{"compound": "orthorhombic Mn2Cu2Sn3 intermetallic", "space_group": "Pnma, #62", "method": "r²SCAN", "remark": "the magnetic order is undecided", "largest atomic moment [μB]": 3.50, "magnetisation [T]": 0.31, "size of the spin polarisation at Fermi level [%]": 14, "lead of parallel spins over the best other order [meV per magnetic atom]": -37}